Computed values

Fe₄Co₃Ni (space group I4/mmm), (100) biaxial strain, ε = +2.4%
functional: LDA (VWN)
magnetic moment: 2.12 μB/atom